Calculated properties

## indium phosphide, P-on-In antisite adjacent to a P-on-In antisite ($\mathrm{P_{In}}$–$\mathrm{P_{In}}$), charge -2, C1 symmetry, atom: one of the defect's two P, with 3 P as neighbours
r2SCAN results
remark: further local modes may be missing
Einstein frequency along the stiffest axis (all other atoms fixed): 383 cm⁻¹
Einstein-oscillator wavenumber ν̃_E for one atom vibrating along its second-stiffest axis in an otherwise rigid lattice: 361 cm⁻¹
lowest principal Einstein frequency of the atom with the rest of the lattice held fixed: 254 cm⁻¹

## diamond cubic Si (Fd-3m), Ge on Si's site next to Se on Si's site, charge +1, spin 1/2, about C3v symmetry, nucleus: Si with 4 Si at 2.36 Å, 8.13 Å from the atom with the most spin, mean of 6 alike
DD-PBE0 on HSE06 geometries results
remark: probably depends on the cell's size; the isotropic part lacks core polarization
²⁹Si isotropic hyperfine coupling constant: -12.8 MHz
anisotropic part b of the silicon-29 hyperfine interaction (where A∥ = a + 2b): -0.35 MHz

## β-Si$_{3}$N$_{4}$(0001) (6.0 OH/nm², 6.0 NH/nm²), surface O atom (bonded to Si, and to Si of the adsorbate; accepting an H bond from N; level with the adsorbate-free surface's top heavy atom) beside intact adsorbed Si2Cl6, areal coverage of 0.67 per square nanometer
PBEsol ΔSCF on r2SCAN+rVV10 geometries results
remark: its lab check passed, but had no case like this; the surface is metastable, as it has a lower form; partly dissociated, with a bond stretched by over 18%; a bond of the surface opens
E$_{B}$(O 1s) (adsorbate-free surface E$_{vac}$ = 0, calibrated to one experimental line): 537.68 eV

## B-Nb2O5 (C2/c), Rh on Nb's site
DD-RSH-CAM results
remark: a further charge may be stable
highest stable charge q: 2 e
lowest charge state that is stable: -2 e

## amorphous Si2N2O, reaction Si-O + H2S → Si-SH + H-O of one molecule with one Si-O bond, at one 1.64 Å bond picked as typical, with the attacked Si bonded to 1 O and 3 N, and the leaving O to 2 Si at an angle of 114° to the bond
r2SCAN+rVV10 results
remark: a learned potential made the glass; other bonds change too; the attacked bond doesn't fully break
zero-point contribution to the energy of reaction (referenced to the isolated molecule and pristine glass): 0.17 eV

## V_O + H near the interface of m-HfO$_{2}$(001) on amorphous SiO$_{2}$, distance to interface 2 = 0.5 Å, in m-HfO$_{2}$
HSE06 results
remark: one site in one model
net magnetic moment (spin only) in charge state 0: 1 Bohr magnetons
shortest bond distance from the H atom, to a neighbouring Hf, charge state 0: 1.999 Å
IAO charge on the hydrogen atom (q = 0): -0.36 e
max. Hirshfeld spin per atom (Si, q = 0): 0.61 Bohr magnetons

## zircon-type ZrSiO$_{4}$, Si-site P adjacent to a Zr vacancy ($\mathrm{P_{Si}}$–$\mathrm{V_{Zr}}$), charge 0, spin 1/2, about C1 symmetry, nucleus: O with 1 Si at 1.63 Å and 2 Zr at 2.13 to 2.33 Å, 2.76 Å from the atom with the most spin
HSE06 results
remark: this charge is never the stable one
a$_{iso}$(¹⁷O): -6.24 MHz
electron–nuclear dipolar coupling constant T for ¹⁷O (A∥ = A$_{iso}$ + 2T): -5.57 MHz
Voronoi spin population of the atom: 0.029 electrons
site-projected net spin of s character (PAW sphere): 0.001 electrons
PAW-sphere p spin population of the atom: 0.027 electrons

## clean Ge(001)-2×1, reaction SbH3(g) → SbH2* + H* (dissociative adsorption) at the two atoms of one dimer (bare Ge and bare Ge), 2.56 nm² cell
r2SCAN+rVV10 results
TS distance between the Sb and Ge atoms that become bonded: 2.66 Å
TS distance between the H and Ge atoms that become bonded: 2.09 Å
d(Sb–H) at the TS (bond cleaved): 1.86 Å
lower bound on the TS imaginary frequency: 751 cm⁻¹

## Si vacancy with added 4 H near the interface of pseudomorphic Si0.75Ge0.25 on Si(001), 3.4 Å deep in Si, measured from interface 1
HISS results
remark: one site in one model; a nearby site is lower; a lower state of another sort isn't counted; not checked against measurements
binding energy of 4 H relative to free atoms (positive = bound), in charge state 0 before and after: 12.98 eV
binding energy of 4 H atoms with respect to free atoms, positive for bound, Fermi level at the middle of the Si$_{0.75}$Ge$_{0.25}$ band gap: 12.98 eV

## alpha-alumina, bismuth-on-aluminum substitution, charge -1, spin 1/2, about C3 symmetry, nucleus: O with 3 Al at 1.80 to 1.91 Å, 2.6 Å from the atom with the most spin, mean of 3 alike
PBEsol on HSE06 geometries results
a$_{iso}$(¹⁷O): -49.8 MHz
electron–nuclear dipolar coupling constant T for ¹⁷O (A∥ = A$_{iso}$ + 2T): -7.06 MHz
¹⁷O quadrupole coupling constant: 2.78 MHz
Voronoi spin population of the atom: 0.060 electrons

## amorphous In-Ga-O with In:Ga = 1:2, Ga atom (bonded to 4 O; 3.13 Å from the defect) at an O vacancy (charge +2; the missing O was bonded to 2 In and 1 Ga; nearest metals In at 1.6 Å, Ga at 2.6 Å, In at 2.6 Å, Ga at 3.1 Å and Ga at 3.6 Å)
r2SCAN results
remark: not checked against measurements; a learned potential made the glass; includes a lasting rearrangement of the glass; without the cell's charged background, about 0.2 eV higher per unit of positive charge; with the core hole its sign may differ
initial-state ΔBE(Ga 1s) vs. the Ga mean in the defect-free film: 0.18 eV
defect-induced initial-state shift in the Ga 1s binding energy of the same atom: 0.24 eV

## attack of aqueous HF$_{2}$⁻ that breaks the Si–Si bond of the Si cluster model SiF$_{3}$-SiF$_{3}$, 3 additional explicit H₂O, etchant at 1 mol L⁻¹, associative reaction path
PBE0-D3(BJ)/SMD//B3LYP-D4 results
remark: this method missed its lab check
Gibbs free energy barrier at 25 °C (largest rise from the reactants or any preceding minimum): 46.2 kJ/mol
log10 of the pseudo-first-order Eyring rate constant per bond in s⁻¹ at 25 °C and 1 mol/L etchant: 4.7

## reaction Ni(CH2CHCH2)(Cp)* → Ni(CH2CCH2)(Cp)* + H* on Ni-terminated δ-Ni2Si(100) (axes b < a < c) precovered with 5.7 CH3 per nm², cell cross-section 1.05 nm^2
RPBE//rev-vdW-DF2 results
remark: the layer rearranges into a higher form than its reference, and a lower one may exist; the reactant is unbound in this method, so this means little
activation energy (E$_{a}$) relative to the adsorbed reactant state: 0.86 eV

## HfF$_{4}$(100) plus one HfF$_{4}$ unit, reaction Hf* + 4 F* + 2 SiH4(g) → HfH2F2(g) + 2 SiH3F(g) at the added Hf atom (originally bonded to 6 F), 1.52 nm^2 surface supercell
HSE06-D3(BJ)//r2SCAN+rVV10 results
remark: r2SCAN+rVV10 missed its lab check on which materials etch
total reaction energy per atom removed: 3.80 eV

## C (Fd-3m), Ag on C's site, charge -2, spin 1/2, about Cs symmetry, nucleus: C with 3 C at 1.48 to 1.49 Å and 1 Ag at 1.91 Å, with the most spin
HSE06 results
A$_{iso}$(¹³C): 70.4 MHz
b(¹³C) (where A∥ = a + 2b): 44.6 MHz
Voronoi spin population of the atom: 0.356 electrons
site-projected net spin of s character (PAW sphere): 0.017 electrons
PAW-sphere p spin population of the atom: 0.239 electrons

## cubic yttrium oxide (Ia$\bar{3}$, cubic), Y-site Ca adjacent to an interstitial H atom ($\mathrm{Ca_{Y}}$–$\mathrm{H_{i}}$), net charge -1, electron spin 1/2, host Y site with 6 bonds to O averaging 2.28 Å, symmetry close to C1
HSE06 results
remark: this charge is never the stable one
sum of Ca atomic spin populations: 0.00 electrons
sum of H atomic spin populations: 0.58 electrons
sum of O atomic spin populations: 0.42 electrons
sum of Y atomic spin populations: 0.00 electrons

## aqueous cleavage of the Si-B bond of SiH2(OH)-BH3⁻ (a cluster model of boron-doped silicon) by HF2⁻ with NH4⁺, 3 more waters included explicitly, 1 mol dm⁻³ etchant with its components already associated, proceeds directly with no adduct
DLPNO-CCSD(T)/CBS//B3LYP-D4 plus ωB97M-V/SMD solvation results
remark: this method missed its lab check; the change with temperature is unreliable
decadic logarithm of the Eyring–Polanyi rate per bond in s⁻¹ at 80 °C with the pre-formed etchant complex at 1 mol dm⁻³: -2.9

## Pca21 HfO$_{2}$ with N replacing 3.12% of the anions and H replacing 3.12% of the anions, stress: 0, cell: Hf$_{32}$O$_{60}$N$_{2}$H$_{2}$, polarization switching: homogeneous, path: via tetragonal
r2SCAN+rVV10 results
transition-state cell volume normalised by the number of cation sites: 33.06 Å³
theoretical energy band gap (at the transition state): 4.72 eV

## Si(OH)F$_{2}$-OSiH$_{3}$ cluster (model for SiO$_{2}$) at the second transition state of aqueous Si-O bond cleavage by acid hydrolysis with H$_{3}$O⁺, 2 further explicit waters, etchant at 1 mol/L, associative path; at this point: H transfer
B3LYP-D4/C-PCM results
interatomic distance r(Si-O) for the bond to the departing group: 1.801 Å
imaginary frequency magnitude: 160 cm⁻¹

## atomic F on the Si/Ti-terminated C54-TiSi2(131) surface, a < b < c convention, 1.4 F nm⁻², ground-state site
rev-vdW-DF2 results
remark: this method missed its lab check on pure metals
adsorption energy of F referenced to gaseous HF minus ½ H$_{2}$, negative if exothermic: -2.05 eV

## clean (111) surface of aluminum, band of the wag of CH2 bonded to C and Ru (2 modes per cell) at the reacting site after the step Ru(dmbd)(CO)3 → Ru(dmbd)(CO)2* + CO* (dmbd = 2,3-dimethylbutadiene), supercell cross-section 1.1 nm²
rev-vdW-DF2 results
remark: such values missed their lab check in r2SCAN+rVV10; the product may have lower forms
harmonic band position averaged over modes with intensities as weights: 934 cm⁻¹

## rocksalt SrO with 2 Sr replaced by Be in a supercell of 16 formula units, 1 SQS cell, unstressed, sp. gr. P$\bar{1}$, a$_{pc}$ ≤ b$_{pc}$ ≤ c$_{pc}$, monodomain, 0 K, const. strain
LDA results
remark: the same calculation in r2SCAN+rVV10 missed its lab check
smallest eigenvalue of the static dielectric tensor: 14.0
intermediate principal static dielectric constant: 14.6
ε$_{static}$ (largest eigenvalue): 15.5

## Rh(CCHCHCHCH)(CH$_{2}$CHCHCH$_{2}$) (with cyclic CCHCHCHCH) adsorbed on the Rh(100) slab
r2SCAN+rVV10//rev-vdW-DF2 results
remark: the same calculation in rev-vdW-DF2 missed its lab check; an adsorbate's ring lies on the surface, and has nearly left its metal
formation energy w.r.t. Rh(s) + CH$_{4}$(g) + H$_{2}$(g): 7.46 eV

## bare W(110), ordered monolayer of the thiol C11H25NS (R-SH → RS* + ½ H2, R = 11-aminoundecyl), 4.04 molecules per nm², 2 per cell
BEEF-vdW on rev-vdW-DF2 geometries results
remark: this kind of calculation missed its lab check; such changes were mostly too negative
overlayer-induced change in work function ΔW: -2.41 eV

## Si$_{2}$Cl$_{6}$ adsorbed on silicon-terminated CoSi$_{2}$(111) with a precoverage of 2.7 ethylcyclopentadienyl per nm², cell cross-section 1.49 nm^2
r2SCAN+rVV10//rev-vdW-DF2 results
remark: the same calculation in rev-vdW-DF2 missed its lab check on clean surfaces; the clean surface's cell may differ in width
coverage-induced change in adsorption energy from the clean surface (positive if weaker): 0.05 eV

## the aqueous cleavage of the Ta-N bond of TaO(OH)2-NHTaO(OH)2 (a cluster model of the oxidised surface of a nitride of Ta) by HF, 3 further explicit waters, etchant at 1 mol/L, a path on which the metal first binds the new group
ωB97M-V/C-PCM//B3LYP-D4 results
remark: this method missed its lab check; the metal has fewer neighbors than in many solids, so may react far more easily than its film; the metal may hold too few waters; ωB97M-V's barriers on metals are below measured ones; forms with a further bridge, which can be much lower, were left out
Gibbs free energy barrier at 25 °C (largest rise from the reactants or any preceding minimum): 69.3 kJ/mol
log10 of the pseudo-first-order Eyring rate constant per bond in s⁻¹ at 25 °C and 1 mol/L etchant: 0.6

## rutile germanium dioxide, O vacancy adjacent to an interstitial H atom ($\mathrm{V_{O}}$–$\mathrm{H_{i}}$), charge +1, C2v symmetry, local vibrational mode: the 2nd highest of 3
HSE06 at r2SCAN's lattice results
remark: the H fills the vacancy
mode frequency (harmonic): 994 cm⁻¹

## gas-phase OA reaction Rh(hfac)(CO)$_{2}$ + H$_{2}$ ⟶ RhH$_{2}$(hfac)(CO)$_{2}$, hfac: hexafluoroacetylacetonate
PW6B95-D3(BJ)//ωB97X-D3(BJ) results
remark: the same calculation in ωB97M-V missed its lab check on transition metals' reaction enthalpies
enthalpy change of the reaction at 298 K: 44.5 kJ/mol

## shorted MIM capacitor with a wurtzite Al$_{0.86}$Sc$_{0.14}$N(0001) dielectric and Ni(111) electrodes, 8-cation-layer monodomain film, zigzag-chain ordering of the minority cation, abrupt interfaces, face-centered cubic nickel strained to match
RPBE on r2SCAN+rVV10 geometries results
remark: the same calculation in r2SCAN+rVV10 missed its lab check; includes any change in the interface's bonding
electron barrier change ΔΦ$_{n}$ upon polarization switching (away from the electrode minus toward it): -0.26 eV

## rutile tin dioxide (P4$_{2}$/mnm, tetragonal), Sn-site Ga adjacent to Sn-site Nb ($\mathrm{Ga_{Sn}}$–$\mathrm{Nb_{Sn}}$), charge +1, spin 1/2, about Cs symmetry, nucleus: Sn with 6 O at 2.05 to 2.09 Å, 4.72 Å from the atom with the most spin, mean of 2 alike
PBEsol on HSE06 geometries results
Voronoi spin population of the atom: -0.001 electrons

## TiSi (Pnma), dissolved Re, rich limits set by the pure elements or spontaneous vacancies, ignoring other compounds
r2SCAN results
remark: not checked against measurements
equilibrium interstitial diffusion activation energy Q in the Ti-rich limit, measured from its lowest-energy site: 5.45 eV
equilibrium interstitial diffusion activation energy Q in the Si-rich limit, measured from its lowest-energy site: 6.06 eV

## reaction SiCl$_{4}$* → SiCl$_{3}$* + Cl* on Si-terminated PtSi(011) (axes b < a < c) precovered with 5.1 F per nm², cell cross-section 1.58 nm^2
harmonic transition-state theory on RPBE//rev-vdW-DF2 results
remark: the surface itself rearranges; the layer rearranges into a higher form than its reference, and a lower one may exist; may be too fast, as any rise to the separated fragments isn't counted; the reactant is unbound in this method, so this means little
log10 k$_{f}$(200 °C) in s⁻¹: -13.8
log10 k$_{f}$(300 °C) in s⁻¹: -9.2
log10 k$_{f}$(400 °C) in s⁻¹: -6.0